| Compound | Space group | Method | Average Bader volume per Cs atom [Å3] | Average Bader volume per Li atom [Å3] | Average Bader volume per N atom [Å3] | Average Bader volume per H atom [Å3] |
|---|---|---|---|---|---|---|
| CsLi$_2$(NH$_2$)$_3$ | Cmcm | r2SCAN+rVV10 | 34.8 | 3.2 | 19.5 | 4.6 |